Simulation summary

Calculations on Ca3Ag2Al7 (R-3m) with DFT-HSE06 yield a calculated band gap E$_g$ of 0.00 eV.
Calculations on tetragonal CrTi$_4$N$_4$ (#87) with DFT-PBEsol yield a calculated band gap E$_g$ of 0.00 eV.
With DFT-HSE06, we obtain for rhombohedral CuSr$_2$O$_2$Br(11$\bar{2}$0) surface (#166) (8.0 Å film) a calculated band gap E$_g$ of 3.00 eV.
Calculations on Y3ZnN (Cmcm) with DFT-r2SCAN yield a calculated band gap E$_g$ of 0.00 eV.
With DFT-PBEsol, we obtain for tetragonal Al$_2$CaTe$_4$(100) surface (#97) (4.0 Å film) a calculated band gap E$_g$ of 2.04 eV.
With HSE03, we obtain for orthorhombic LaGaSbBi (#20) a calculated band gap E$_g$ of 0.00 eV.
With optPBE-vdW, we obtain for orthorhombic AgScSe$_2$ (#19) a calculated band gap E$_g$ of 0.86 eV.
With PBEsol+SOC, we obtain for tetragonal Au$_2$Tm(001) surface (#139) (9.0 Å film) a calculated band gap E$_g$ of 0.00 eV.
With HSE06+D3, we obtain for a sheet of Hf2SnSe6 (P-31m) (3 layers) a calculated band gap E$_g$ of 0.78 eV.
With DFT-HSE06, we obtain for trigonal BeBaPH(11$\bar{2}$0) surface (#156) (13.9 Å film) a calculated band gap E$_g$ of 2.12 eV.
With DFT-PBEsol, we obtain for the (100) surface of Mn4CuO8 (C2/m) (7.6 Å film) (remark: doubtful: the gap is so narrow that the bands may be crossed or inverted) a calculated band gap E$_g$ of 0.03 eV.
With DFT-HSE06, we obtain for monoclinic Mo$_5$Nb(010) surface (#12) (4.5 Å film) a calculated band gap E$_g$ of 0.00 eV.